Calculations on a complex of an interstitial F atom and an interstitial F atom in 4H-SiC (4H, q = 0) with r²SCAN (remark: such values missed their lab check) yield a C 1s initial-state CLS (binding-energy scale, perfect-crystal reference) of one atom at a distance of 1.7 Å from the defect centre of 1.59 eV, a carbon 1s initial-state core-level shift (CLS) in binding energy with respect to the pristine crystal, for the one atom with the lower value among 2 inequivalent types 2.4 Å from the center of the defect of -0.23 eV, an initial-state C 1s core-level binding energy shift relative to the pristine crystal for an atom 2.4 Å from the defect center (higher value of 2 inequivalent site types at that distance) of -0.05 eV, a C 1s initial-state CLS (binding-energy scale, perfect-crystal reference) of one atom at a distance of 2.8 Å from the defect centre of -0.22 eV, a carbon 1s initial-state core-level shift (CLS) in binding energy with respect to the pristine crystal, for the one atom with the lower value among 2 inequivalent types 3.0 Å from the center of the defect of -0.31 eV and an initial-state C 1s core-level binding energy shift relative to the pristine crystal for an atom 3.0 Å from the defect center (higher value of 2 inequivalent site types at that distance) of -0.13 eV.